{"formula": "Ga2S2Se", "sg": "I4_1md", "case": "Sn incorporated on the Ga sublattice (SnGa), 1 in 12", "xc": "DFT-PBEsol", "net spin moment of the cell [μB]": 1, "largest spin moment on one atom [μB]": 0.208}
{"formula": "MgZnO2", "sg": "I-42d", "case": "Li incorporated on the Zn sublattice (LiZn), under +0.75% of biaxial strain in the (001) plane, 12.5% Li", "xc": "DFT (LDA)", "remark": "doubtful: the moment doesn't fit the electron count, so bands are partly filled on this k-mesh", "net spin moment of the cell [μB]": 0.815, "largest spin moment on one atom [μB]": 0.069}
{"formula": "antiperovskite Ca3SnO", "case": "P incorporated on the Sn sublattice (PSn), 1 in 8", "xc": "N12", "remark": "doubtful", "net spin moment of the cell [μB]": 0.000, "largest spin moment on one atom [μB]": 0.000}
{"formula": "CuAs3O8", "sg": "C2/m", "case": "Ge substituting for As (6-fold site), 1 in 12", "xc": "DFT-PBEsol", "net spin moment of the cell [μB]": 1.074, "largest spin moment on one atom [μB]": 0.230}
{"formula": "K3ScCl6", "sg": "R-3", "case": "neutral vacancy on the Cl sublattice (VCl), 30-atom cell", "xc": "DFT-PBEsol", "net spin moment of the cell [μB]": 1, "largest spin moment on one atom [μB]": 0.254}
{"formula": "InAlN2", "sg": "Cm", "case": "neutral vacancy on the In sublattice (VIn) (site 3 of 3), 32-atom cell", "xc": "DFT-r2SCAN", "net spin moment of the cell [μB]": 3, "largest spin moment on one atom [μB]": 0.649}
{"formula": "AlN", "sg": "F-43m", "case": "Cr substituting for Al, 1 in 27", "xc": "DFT-PBEsol", "net spin moment of the cell [μB]": 3, "largest spin moment on one atom [μB]": 2.384}
{"formula": "AgCuCdSiSe4", "sg": "I-4", "case": "Bi incorporated on the Cd sublattice (BiCd), 1 in 4", "xc": "mBEEF", "remark": "doubtful", "net spin moment of the cell [μB]": 0.185, "largest spin moment on one atom [μB]": 0.063}
{"formula": "La3Cu2BiO8", "sg": "P4mm", "case": "Li incorporated on the Cu sublattice (LiCu) (site 1 of 2), 1 in 4", "xc": "DFT-r2SCAN", "net spin moment of the cell [μB]": 0.000, "largest spin moment on one atom [μB]": 0.000, "spin polarisation near the Fermi level [%]": -0.97}
{"formula": "BeZnI4", "sg": "C2", "case": "Se incorporated on the I sublattice (SeI), 1 in 24", "xc": "rVV10", "remark": "doubtful: it relaxed to a cell whose proportions differ from the given one's by over 8%", "net spin moment of the cell [μB]": 1, "largest spin moment on one atom [μB]": 0.361}
{"formula": "Rb2AsP2", "sg": "Fmmm", "case": "Pb incorporated on the As sublattice (PbAs), 1 in 6", "xc": "DFT-PBEsol", "remark": "doubtful", "net spin moment of the cell [μB]": 0.309, "largest spin moment on one atom [μB]": 0.036}
{"formula": "MgMoO4", "sg": "Cmcm", "case": "neutral Cu interstitial, 36-atom cell", "xc": "DFT-r2SCAN", "net spin moment of the cell [μB]": 1, "largest spin moment on one atom [μB]": 0.444}